Simulation summary

Na5BrI4 [I4/mmm], (110) surface, 12.7 Å film by HSE -> calculated band gap 4.77 eV
La3Pd2Au3 [#63], (110) surface, film 7.7 angstroms in thickness by r2SCAN-L -> DOS within ~0.2 eV of E_F 0.679 states/eV per atom
Ga4SnSb2Te [#121], Hg(Ga), site fraction 1/16 by r²SCAN -> lattice parameter along the a axis 6.166 angstrom, c-axis lattice parameter 12.48 angstrom, ⟨d_NN⟩ (dopant site, 4-fold coordination) 2.794 angstrom, ΔV/V (per-atom volumes) 0.857 %
CuP4 [#14] by HSE -> calculated band gap 0.00 eV
Zr3S [#82] by GGA-PBEsol -> volume per atom 18.7 A^3/atom
Ti2Mo3 [#166], (11-20) surface, film 8.8 angstroms in thickness by r2SCAN+SOC -> γ_surf 2.49 J/m²
cubic indium germanate, Li(Ge), site fraction 1/8 by r²SCAN -> total spin magnetic moment of the cell 3 μ_B, largest atomic spin magnetic moment 0.320 μ_B
WTiSiGe3 [#5] by GGA-PBEsol -> DOS within ~0.2 eV of E_F 0.448 states/eV per atom, Voigt–Reuss–Hill shear modulus 96.56 GPa, Young's modulus (Voigt–Reuss–Hill average) 241.3 GPa, Poisson's ratio (Hill) 0.250, longitudinal sound velocity v_l (polycrystalline) 5.691 km s⁻¹, isotropic aggregate V_S 3.287 km s⁻¹
Mg2YAg [#216], Y(Mg)[0] (next to 4 Mg and 4 Y), 32 atoms per supercell, pure elements as reference by GGA-PBEsol -> E_f 0.87 eV
Na2CoSe2 [Ibam], neutral Se-on-Co antisite, 30-atom cell, from the pure elements by GGA-PBEsol (remark: not the ground state; doubtful) -> E_f 0.56 eV
HfTiMoSi6 [#3], Mo(Hf)[0], periodic cell with 36 atoms by GGA-PBEsol -> DOS within ~0.4 eV of E_F 0.307 states/eV per atom
ThRh2B2C [I4/mmm], (100) surface, 7.7 Å film by GGA-PBEsol -> WF 4.29 eV
Ta4WMo [#123] by GGA-PBEsol -> volume per atom 16.8 A^3/atom
PtS2 (platinum disulfide) [#166], two-dimensional structure, 1L by SCAN -> ionization energy 6.65 eV
β-molybdenum digermanide, La(Mo), site fraction 1/9 by LDA (remark: doubtful: it includes the strain energy of another functional's geometry) -> substitution energy 2.47 eV
Zr3CuAl3Ge2 [#189], Si(Ge), site fraction 1/6 by GGA-PBEsol -> DOS within ~0.4 eV of E_F 0.377 states/eV per atom
CaRhZn [Pnma] by LDA -> DOS within ~0.4 eV of E_F 0.435 states/eV per atom
Fr4ZnP2 [R-3m] by HSE -> calculated largest eigenvalue gap in the neighborhood of the Fermi level 0.971 eV, calculated E_LUMO − E_HOMO 0.971 eV
BaMnP [#129], (100) surface, film 9.4 angstroms in thickness by GGA-PBEsol -> net magnetization 0.57 μB/atom
Ti2ZnN [Cmcm], (001) surface, 8.3 Å film by GGA-PBEsol -> DOS within ~0.2 eV of E_F 0.722 states/eV per atom
Cd7S4Se3 [#146], Ga(Cd) (site 3 of 3), site fraction 1/14 by HSE -> calculated largest eigenvalue gap in the neighborhood of the Fermi level 0.530 eV, calculated E_LUMO − E_HOMO 0.000 eV
SrTa2Nb2O6 [#123], Mo(Ta), site fraction 1/6 by r²SCAN -> lattice parameter along the a axis 4.160 angstrom, c-axis lattice parameter 8.063 angstrom, ⟨d_NN⟩ (dopant site, 5-fold coordination) 2.109 angstrom, ΔV/V (per-atom volumes) -0.221 %
Sr2RuGa6 [P-3] by r²SCAN -> DOS within ~0.4 eV of E_F 0.407 states/eV per atom
LaGa3 [C2/m] by r2SCAN+D4 -> DOS within ~0.2 eV of E_F 0.205 states/eV per atom
Ta8Cd2C4AsP [#44] by r²SCAN -> enthalpy of formation -0.57 eV/atom
Ta2Sn [#139], Ti(Ta), site fraction 1/18 by PET-OMAD-S (machine-learned potential) -> substitution energy -0.53 eV
Sn5Si7 [Pmm2], neutral Si vacancy (site 5 of 7), 24-atom cell, Sn-rich by rSCAN (remark: doubtful: it includes the strain energy of another functional's geometry) -> E_f 2.61 eV
Sc2In2TeSe3 [#160] by r²SCAN -> direction-averaged hole mass m_h (harmonic mean) 0.495 m0, formation energy referenced to the R3m phases of ScInTe2 and ScInSe2 -2.165 meV/atom
PdNi2Zn3 [#123] by rev-vdW-DF2 (remark: doubtful: it includes the strain energy of another functional's geometry) -> enthalpy of formation -0.34 eV/atom
Y3NiAl3 [P-1], neutral Ni interstitial, 28-atom cell by TASK -> DOS within ~0.4 eV of E_F 0.638 states/eV per atom
Ta3Nb3W4Mo2 [I4/mmm] by MACE-MPA-0 (machine-learned potential) -> enthalpy of formation -0.10 eV/atom
Pb2TiNbO6 [P4/mmm], Ru substituting for Ti, 1 in 4 by r2SCAN+SOC -> DOS within ~0.4 eV of E_F 0.211 states/eV per atom